DFT results

| Formula | Case | Theory | Remark | Result |
|---|---|---|---|---|
| bare (111)-oriented copper surface | Cl atom (bonded to 3 Cu of the surface; one of 2 alike) of reacted GaCl3 (split into ClGa (on Cu) and 2 × Cl (on Cu)), coverage 1.14 × 10¹⁴ cm⁻² | r2SCAN on r2SCAN+rVV10 geometries | other products may be lower | Bader charge of Cl (ground state) -0.53 e; Bader charge of Cl (with the core hole, counting its charge) -0.02 e; adsorbate's gain of Bader electrons with the core hole (which overstates the charge transfer) 0.56 |
| bare (0001)-oriented ruthenium surface | Cl atom (bonded to 3 Ru of the surface; one of 2 alike) of the adsorbed product of the step WCl4* → WCl3* + Cl* (earlier: WCl5 dissociates at its bond to Cl), coverage 0.99 × 10¹⁴ cm⁻² | r2SCAN on r2SCAN+rVV10 geometries | the product may have lower forms | Bader charge of Cl (ground state) -0.46 e; Bader charge of Cl (with the core hole, counting its charge) -0.02 e; adsorbate's gain of Bader electrons with the core hole (which overstates the charge transfer) 0.65; range of the initial-state Cl 2p3/2 shifts over the like atoms (highest less lowest) 0.05 eV |